Ta₆RuCo (space group #200)
functional: DFT-r2SCAN
formation energy: -0.16 eV per atom

RhCu₂ (space group #12)
functional: DFT (LDA)
volume: 11.9 Å³ per atom

B₄NPAs₂ (space group #115)
functional: WC
remark: doubtful: it includes the strain energy of another functional's geometry
formation energy: -0.03 eV per atom

CaPd₂Sn (space group #166), +1.5% [11̄00] uniaxial strain
functional: DFT-HSE06
remark: without LO-TO splitting
highest zone-center phonon frequency: 217 cm⁻¹